Computed values

amorphous WO3 with 4.1 OH per nm² (a model of tungsten's native oxide), reaction OH* + BuPO3H2 → O2P(OH)Bu* + H2O (BuPO3H2 = butylphosphonic acid), 1.46 nm² cell by r2SCAN+rVV10 (remark: this method missed its lab check on barriers; from a constrained structure, not a true saddle; one patch of a glass that a learned potential made) → ΔE‡ (from the adsorbed state) 1.06 eV, energy of the transition state with respect to the separated reactants -0.60 eV
hydrolysis of the Si–C bond of Si(CH$_{3}$)$_{2}$(OH)-CH$_{3}$ (a low-k organosilicate cluster model) in aqueous solution, 3 further explicit waters, in pure water, dissociative path by PBE0-D3(BJ)/SMD//B3LYP-D4 (remark: this method missed its lab check; no saddle was found, so a constrained structure stands in for it) → G(TS2) − G(separated reactants) at 25 °C (TS2: Si–O formation + 3 H transfers) 118.6 kJ mol⁻¹
gas-phase electron-impact dissociative ionization CrF$_{4}$ + e⁻ → F⁺ + CrF$_{3}$ + 2e⁻ by B2GP-PLYP-D3(BJ)//ωB97X-D3(BJ) (remark: not checked against measurements) → thermochemical onset at 0 K 21.15 eV
polar orthorhombic (Pca21) Hf0.5Zr0.5O2 with Sb on 6.25% of the cation sites and compensating vacancies on 1.56% of the O sites, stress-free, one quasi-random Hf15Zr15Sb2O63 cell, single domain, axis 1 the long one and 3 along the polarization as counted from fluorite by LDA (remark: not checked against measurements) → C$_{11}$ 382 GPa, C$_{22}$ 368 GPa, C$_{33}$ 358 GPa, C$_{23}$ 125 GPa, C$_{13}$ 124 GPa, C$_{12}$ 157 GPa
AlCl3 adsorbed on bare θ-TaN(0001), ending in Ta, coverage 1.12 per nm², intact by rev-vdW-DF2 (remark: the same calculation in r2SCAN+rVV10 missed its lab check; counts from the monomer, though the vapour can be largely dimers; the surface is metastable, as it has a lower form; at best metastable, as a reacted form is lower in r2SCAN+rVV10) → E$_{ads}$ (negative for stable adsorption) -2.59 eV
a-Ta$_{2}$O$_{5}$ with a surface OH coverage of 4.7 per nm², reaction Ru(tmm)(CO)3 → Ru(tmm)(CO)2* + CO (Ru(tmm)(CO)3 = tricarbonyl(trimethylenemethane)ruthenium) at a full inhibitor layer of (dimethylamino)trimethylsilane (bound by SiMe3(NMe2) + H* → SiC3H9* + C2H7N; 3.9 per nm²), 1.27 nm² supercell, gas pressure 10 Pa by transition-state theory on rev-vdW-DF2//r2SCAN+rVV10 (remark: not checked against measurements; from a constrained structure, not a true saddle; one patch of a glass that a learned potential made; the final products' energy is unknown; the slab has a lower form; with estimated vibrations) → log₁₀ of the net reaction rate per surface site (s⁻¹) at 150 °C, side reactions ignored -70.2, log₁₀ of the net reaction rate per surface site (s⁻¹) at 250 °C, side reactions ignored -57.0, log₁₀ of the net reaction rate per surface site (s⁻¹) at 350 °C, side reactions ignored -47.9
elementary step CHNH* → CNH* + H* on the Si-terminated (011) surface of PtSi (axes b < a < c) by harmonic transition-state theory on optB88-vdW//rev-vdW-DF2 (remark: the same calculation in rev-vdW-DF2 missed its lab check on barriers) → base-10 logarithm of the forward reaction rate constant in s⁻¹ at 200 °C 0.8, base-10 logarithm of the forward reaction rate constant in s⁻¹ at 300 °C 3.2, base-10 logarithm of the forward reaction rate constant in s⁻¹ at 400 °C 4.9, log10(k$_{rev}$/s⁻¹) at 300 °C, per site at unit coverages 5.2
single interstitial Ru atom in a-Y$_{2}$Si$_{2}$O$_{7}$, net charge +3, mean of per-cell minimum-energy sites by r²SCAN (remark: this method missed its lab check; a learned potential made the glass) → distance from Ru to its nearest neighbor 1.96 Å
amorphous In-Zn-O with In:Zn = 1:2, O atom (of those within 4 Å) whose 1s level changes most at an O vacancy holding one H (charge +1) by HSE06 on r2SCAN geometries (remark: such values missed their lab check; a learned potential made the glass; some sites include a lasting rearrangement of the glass) → mean absolute ¹⁷O NQCC (C_Q) of 6 oxygen sites 4.27 MHz, minimum magnitude of the ¹⁷O quadrupolar coupling constant C_Q over 6 sites 2.13 MHz, upper end of the range of ¹⁷O C_Q magnitudes across 6 sites 5.90 MHz, 1σ scatter of absolute ¹⁷O C_Q values over 6 sites 1.71 MHz
gaseous Te2, name: ditellurium by ωB97X-D3(BJ) → R_Te–Te 2.499 Å
Si$_{32}$C$_{16}$O$_{48}$H$_{32}$ model of organosilicate glass (SiCOH) in which one bridge in four is CH$_{2}$, reaction Si-C + HF → Si-F + H-C of one molecule with one Si-C bond, scission of a representative 1.86 Å bond, with 2 O and 2 C around the attacked silicon and 2 H and 2 Si around the leaving carbon, whose other bonds lie 107°, 110° and 115° from it by r2SCAN on r2SCAN+rVV10 geometries (remark: barely checked against measurements; the glass is a bond-switching model; probably about 0.2 eV too low, to judge by coupled cluster on molecules) → E$_{TS}$ (vs. free gas + empty glass) 1.64 eV, E$_{a}$ (from the molecule's lowest state next to the bond) 2.03 eV
Mg_Cu defect 1.2 Å below the Cu(110) surface by RPBE on rescaled rev-vdW-DF2 geometries (remark: the same calculation in rev-vdW-DF2 missed its lab check on pure metals) → formation energy of substitutional Mg on the Cu site (referenced to the elemental solids) -0.22 eV, ΔE$_{seg}$ (this site minus the equivalent site at 3.7 Å depth) -0.12 eV
amorphous In-Ga-Zn oxide (In:Ga:Zn = 1:2:1), Ga atom (neighbours O at 1.80, 1.82 and 1.86 Å; nearest metal Ga at 2.83 Å; 1.83 Å from the defect) at an O vacancy (charge +1; the missing O was bonded to 3 Ga; nearest metals Ga at 1.8 Å, Ga at 1.8 Å, Ga at 2.4 Å, Ga at 3.3 Å and Zn at 3.4 Å) by r²SCAN (remark: a learned potential made the glass; this form is never the stable one in HSE06) → atomic s spin population ρ$_{s}$ in the PAW sphere 0.027 electrons, atomic p spin population (PAW sphere) 0.056 electrons, atomic d spin population ρ$_{d}$ within the PAW radius 0.017 electrons
a 5-layer stack of WS2 in AbA BcB AbA BcB CbC stacking, sites lettered from the bottom, anions in capitals by rev-vdW-DF2 (remark: not checked against measurements) → calculated VBM–CBM gap 1.08 eV
near-interfacial V_O with a neighboring 2 O → 2 N substitution in the a-SiO$_{2}$/a-InGaZnO$_{4}$ stack (model 2), z = 0.5 Å into amorphous InGaZnO$_{4}$, with z = 0 at interface 1 by HSE06 (remark: one site in one model; the glass itself may hold the carrier; this method missed its lab check) → thermodynamic transition level ε(+3/+1) relative to the valence band maximum of amorphous InGaZnO$_{4}$ 0.94 eV, thermodynamic transition level ε(+1/0) relative to the valence band maximum of amorphous InGaZnO$_{4}$ 1.77 eV
W(NtBu)2(NMe2)2 adsorbed on α-cristobalite SiO2(101) with 2.4 OSiMe3 and 2.4 OH per nm², coverage 0.61 × 10¹⁴ cm⁻², molecular state by rev-vdW-DF2//r2SCAN+rVV10 (remark: not checked against measurements; one of several forms of this termination) → E$_{ads}$ (negative for stable adsorption) -0.72 eV
amorphous InGaZnO_x (In/Ga/Zn molar ratio 1/1/2), O atom (bonded to 2 In and 2 Zn; 2.74 Å from the defect) at an O vacancy holding one H (charge -1; as H on metal; the missing O was bonded to 1 In, 1 Ga and 2 Zn; nearest metals In at 1.7 Å, In at 2.1 Å, Zn at 2.2 Å, Ga at 2.7 Å and Zn at 3.2 Å) by LAK on r2SCAN geometries (remark: such values missed their lab check; a learned potential made the glass; metals trap two of the electrons, and in HSE06 such forms are almost never as stable as charge +1; includes a lasting rearrangement of the glass) → ¹⁷O quadrupolar coupling constant C_Q -2.66 MHz
the gas-phase reaction SiH3OH → SiH2OH + H by a collision-limit estimate on ωB97M(2)//PBE0-D3(BJ) with Lindemann falloff (remark: not checked against measurements) → log10 of the upper-bound rate coefficient in s⁻¹ (300 °C, 100 Pa N$_{2}$ buffer gas) -19.6
fluorine substituting for oxygen in amorphous InGaZnO$_{4}$, O site, d(In–O) = 2.05, 2.06, 2.12 Å in the defect-free cell, E$_{F}$ = E$_{CBM}$, chemical potentials from ½F$_{2}$ and ½O$_{2}$ by HISS (remark: a learned potential made the glass; not checked against measurements; one site in one model; includes a lasting rearrangement of the glass) → formation energy in charge state -1 1.54 eV
gas-phase reaction Ru(OH)$_{2}$⁻ → Ru(OH) + OH⁻ by ωB97M-V//ωB97X-D3(BJ) (remark: not checked against measurements) → dissociation energy at 0 K 3.74 eV
zinc-blende SiGe (space group F$\bar{4}$3m), substitutional platinum on the silicon site (Pt$_{Si}$), chemically ordered alloy, total spin moment of 1 μ_B in the +1 charge state and 2 μ_B in the 0 charge state by r²SCAN (remark: the same atoms are lower as another defect; the spin is unsure) → generalised configuration coordinate offset ΔQ between the +1 and 0 charge states 1.64 amu^½ Å, largest atomic displacement between the +1 and 0 charge states 0.07 Å
alpha-MgPd3 (space group I4/mmm), r2SCAN structure by LAK + Boltzmann transport with a constant relaxation time (remark: the same calculation in r2SCAN missed its lab check on Hall coefficients for a constant mean free path; the mean Hall coefficient's sign depends on the scattering that is assumed) → normal Hall coefficient at 295 K (low field along a, negative for n-type conduction) -3.10 ×10⁻¹⁰ m³/C, ordinary part of the weak-field Hall coefficient at 295 K for H//c (R$_{H}$ < 0 if electron-like) -3.28 ×10⁻¹⁰ m³/C, low-field ordinary Hall constant at 295 K, averaged over field directions (positive if hole-like) -3.16 ×10⁻¹⁰ m³/C
self-diffusion along the symmetrical Σ9 (221)[1$\bar{1}$0] tilt boundary in face-centered cubic iridium by r²SCAN (remark: this method missed its lab check) → Q along [1$\bar{1}$0] (formation + migration) 2.78 eV, Q along [11$\bar{4}$] (formation + migration) 2.91 eV, minimum activation energy over directions, referenced to bulk diffusion -1.55 eV
the aqueous reaction CH3C(O)OOH + SiF(SiH3)3 → CH3COOH + SiF(SiH3)2(OSiH3), undissociated molecules at 1 mol/L in pure water, no explicit solvent by PBE0-D3(BJ)/SMD//B3LYP-D4 (remark: checked against only a few measurements) → reaction free energy at 25 °C -491.4 kJ mol⁻¹